We ran r2SCAN on r2SCAN+rVV10 geometries on a C atom (bonded to 3 H and Ga, and to W of the surface; one of 2 alike) of intact adsorbed GaMe3 on clean W(110) (adsorbed at an areal density of 0.88/nm²) (remark: at best metastable, as a reacted form is lower) and found that its Bader charge of C (ground state) is -0.50 e, its Bader charge of C (with the core hole, counting its charge) is -1.27 e, its adsorbate's gain of Bader electrons with the core hole (which overstates the charge transfer) is 0.55 and its range of the initial-state C 1s shifts over the like atoms (highest less lowest) is 0.17 eV.

We ran r2SCAN on r2SCAN+rVV10 geometries on a C atom (bonded to 2 C and N) of intact adsorbed aniline on clean amorphous Al₂O₃ surface (adsorbed at an areal density of 0.90/nm²) (remark: one small patch, and a learned potential made the glass) and found that its Bader charge of C (ground state) is 0.17 e, its Bader charge of C (with the core hole, counting its charge) is -0.89 e and its adsorbate's gain of Bader electrons with the core hole (which overstates the charge transfer) is 0.11.

We ran r2SCAN on r2SCAN+rVV10 geometries on a C atom (in a molecule with no bond to the surface; bonded to 2 H, C and S) of intact adsorbed HexSH on Si(100)-(2×1):H,OH with one of each on every dimer and all OH along the same edge of the row (adsorbed at an areal density of 0.85/nm²) (remark: the surface is metastable, as it has a lower form) and found that its Bader charge of C (ground state) is -0.07 e, its Bader charge of C (with the core hole, counting its charge) is -1.05 e and its adsorbate's gain of Bader electrons with the core hole (which overstates the charge transfer) is 0.08.

We ran r2SCAN on r2SCAN+rVV10 geometries on a C atom (in CH3Al; bonded to 3 H and Al) of reacted AlMe3 (split into CH3Al (on N) and 2 × CH3 (on Si)) on bare β-Si3N4(10-10) (coverage 0.76 per nm²) (remark: other products may be lower) and found that its Bader charge of C (ground state) is -0.79 e, its Bader charge of C (with the core hole, counting its charge) is -1.39 e and its adsorbate's gain of Bader electrons with the core hole (which overstates the charge transfer) is 0.17.

We ran r2SCAN on r2SCAN+rVV10 geometries on a C atom (bonded to 3 H and N; one of 6 alike) of intact adsorbed Al(NMe2)3 on OH-terminated m-HfO₂(-111) (terminal OH: 2.3 nm⁻², bridging OH: 2.3 nm⁻²) (adsorbed at an areal density of 0.76/nm²) and found that its Bader charge of C (ground state) is 0.24 e, its Bader charge of C (with the core hole, counting its charge) is -0.82 e, its adsorbate's gain of Bader electrons with the core hole (which overstates the charge transfer) is 0.14 and its range of the initial-state C 1s shifts over the like atoms (highest less lowest) is 0.37 eV.

We ran r2SCAN on r2SCAN+rVV10 geometries on a C atom (in C9H24HfN3; bonded to 3 H and N; one of 3 alike) of the adsorbed product of the step O-H* + Hf(NEtMe)4 → O-Hf(NEtMe)3* + HNEtMe on La₂O₃(0001) (hexagonal, hydroxylated, 10.0 OH/nm²) (adsorbed at an areal density of 0.83/nm²) (remark: one of several forms of this termination; the surface is metastable, as it has a lower form; the product may have lower forms) and found that its Bader charge of C (ground state) is 0.34 e and its range of the initial-state C 1s shifts over the like atoms (highest less lowest) is 0.21 eV.

We ran r2SCAN on r2SCAN+rVV10 geometries on a C atom (in CHFeO2; bonded to H and 2 O) of the adsorbed product of the step O-Fe(C5H5)* + HCOOH → O-Fe(O2CH)* + CpH (earlier: FeCp2 binds at O-H and loses Cp as CpH) on (101) face of alpha-cristobalite SiO₂ carrying 4.9 hydroxyls per square nanometre as single silanols (adsorbed at an areal density of 0.61/nm²) (remark: the product may have lower forms; less sure, as electrons probably drifted into a level that the hole pulls down) and found that its Bader charge of C (with the core hole, counting its charge) is 0.45 e, its local spin moment of C (with the core hole) is -0.17 μB and its adsorbate's gain of Bader electrons with the core hole (which overstates the charge transfer) is 0.25.

We ran r2SCAN on r2SCAN+rVV10 geometries on a C atom (bonded to H and 2 O) of intact adsorbed HCOOH on pristine InP(110) (adsorbed at an areal density of 0.68/nm²) (remark: less sure, as electrons probably drifted into a level that the hole pulls down) and found that its Bader charge of C (with the core hole, counting its charge) is 0.47 e and its adsorbate's gain of Bader electrons with the core hole (which overstates the charge transfer) is 0.65.

When a C atom (bonded to N and 3 C; one of 2 alike) of intact adsorbed W(NtBu)2(NMe2)2 on clean NiSi(010) surface (indexed in Pnma with b as the shortest axis) (adsorbed at an areal density of 0.44/nm²) is calculated with r2SCAN on r2SCAN+rVV10 geometries (remark: the thin slab distorts; the surface is metastable, as it has a lower form; partly dissociated, with a bond stretched by over 18%), the Bader charge of C (ground state) is 0.37 e, the Bader charge of C (with the core hole, counting its charge) is -0.67 e, the adsorbate's gain of Bader electrons with the core hole (which overstates the charge transfer) is 0.62 and the range of the initial-state C 1s shifts over the like atoms (highest less lowest) is 0.14 eV.

We ran r2SCAN on r2SCAN+rVV10 geometries on a C atom (bonded to 2 H, N and C; C-N 1.46 Å, C-C 1.53 Å; one of 5 alike) of intact adsorbed Hf(NEt2)4 on O(2×2)/Ru(0001) surface with hcp-site O at 1/4 ML coverage (adsorbed at an areal density of 0.57/nm²) (remark: a charge-transfer final state, so the main line may lie higher) and found that its Bader charge of C (with the core hole, counting its charge) is -0.71 e and its adsorbate's gain of Bader electrons with the core hole (which overstates the charge transfer) is 0.55.

We ran r2SCAN on r2SCAN+rVV10 geometries on a C atom (in C4H10AlO; bonded to 3 H and Al) of reacted AlMe2(OiPr) (split into C4H10AlO (on Al and N) and CH3 (on Al)) on bare AlN(10-10) (coverage 0.59 per nm²) (remark: other products may be lower) and found that its Bader charge of C (ground state) is -0.68 e, its Bader charge of C (with the core hole, counting its charge) is -1.36 e and its adsorbate's gain of Bader electrons with the core hole (which overstates the charge transfer) is 0.16.